Simulation summary

formula  case  method  remark  result
Cl-terminated α-cristobalite SiO2(101) (4.9 Cl/nm²)  reaction Cl* + BuSH → SBu* + HCl (BuSH = butanethiol), 1.63 nm² periodic slab model  ωB97M-V//r²SCAN+rVV10  r2SCAN+rVV10 missed its lab check on barriers  activation barrier relative to the adsorbed state 1.52 eV; TS energy relative to separated reactants 1.04 eV
Si(111) terminated with one H per outermost Si atom  etch step (*Si)GeI3 + HCl(g) → *SiH + GeI3Cl(g) (HCl breaking the last Ge-Si back bond), in-plane supercell area: 1.15 nm2  HSE06-D3(BJ)//r²SCAN+rVV10 with a CCSD(T) cluster correction  r2SCAN+rVV10 missed its lab check on barriers; a lower path may exist  Ea from the adsorbed state 2.88 eV; TS energy relative to separated reactants 2.65 eV; reverse barrier height referenced to the adsorbed products 2.59 eV; overall activation barrier including product desorption (maximum energy increase from any state to a subsequent one) 2.88 eV
F-terminated m-HfO2(-111) (18.3 F nm⁻²)  ligand transfer F* + GeCl4 → Cl* + GeFCl3, which hands Cl to a top Hf atom (originally bonded to 5 F and 3 O), in-plane supercell area: 1.31 nm2  rev-vdW-DF2//r²SCAN+rVV10  r2SCAN+rVV10 missed its lab check on barriers; the starting site has a lower form; the surface is metastable, as it has a lower form  Ea from the adsorbed state 1.12 eV; TS energy relative to separated reactants 0.76 eV; reverse barrier height referenced to the adsorbed products 0.31 eV
hydroxylated α-Al2O3(0001) with 15.3 bridging OH/nm²  reaction O-AlMe2* → O-Al(CH2)* + CH4 (hydrogen transfer between ligands; following O-H* + AlMe3 → O-AlMe2* + CH4; the grafted Al is bonded to one O and one OH of the surface), 1.37 nm² simulation cell  HSE06-D3(BJ)//r²SCAN+rVV10  not checked against measurements; a lower path may exist  activation energy 2.94 eV; Eb,rev referenced to the adsorbed products 1.08 eV
otherwise H-passivated Si(001)-(2 × 1) surface  reaction F* + H* → HF(g) (recombinative desorption) at the two atoms of one dimer (Si-F and Ge-H), computational cell spanning 2.36 nm^2  rev-vdW-DF2//r²SCAN+rVV10  r2SCAN+rVV10 missed its lab check on barriers  activation energy 2.29 eV; reverse activation barrier Ea,r with respect to the adsorbed products 0.06 eV; overall Ea (max. rise from any state to a later state, incl. desorption) 2.52 eV
β-Si3N4 (0001) surface with NH2 and NH densities of 6.0 and 6.0 nm⁻², respectively  reaction N-H* + SiH3(NSi2H6) → N-SiH3* + disilazane (first ligand exchange), 1.50 nm² simulation cell  rev-vdW-DF2//r²SCAN+rVV10  r2SCAN+rVV10 missed its lab check on barriers; a higher saddle may lie on the way; a lower path may exist  Ea from the adsorbed state 0.94 eV; transition state energy with respect to the isolated reactants 0.54 eV; Eb,rev referenced to the adsorbed products 1.01 eV; effective energy barrier including the desorption step (largest climb from any state to any later state) 0.94 eV
bixbyite In2O3(111) ALD starting surface with 3.4 bridging hydroxyls (OH) per nm²  reaction O-H* + SnMe4 → O-SnMe3* + CH4 (first ligand exchange), 1.78 nm² simulation cell  rev-vdW-DF2//r²SCAN+rVV10  r2SCAN+rVV10 missed its lab check on barriers  Ea from the adsorbed state 1.14 eV; transition state energy with respect to the isolated reactants 0.59 eV; Eb,rev referenced to the adsorbed products 1.44 eV; effective energy barrier including the desorption step (largest climb from any state to any later state) 1.14 eV
Ge(100)-(2×1), with one SH and one H on each dimer, and every SH on the same side of the row  reaction S-H* + HfCl4 → S-HfCl3* + HCl (first ligand exchange), 1.28 nm² cell  ωB97M-V//r²SCAN+rVV10  r2SCAN+rVV10 missed its lab check on barriers; no saddle was found  Ea from the adsorbed state 1.12 eV; effective energy barrier including the desorption step (largest climb from any state to any later state) 1.12 eV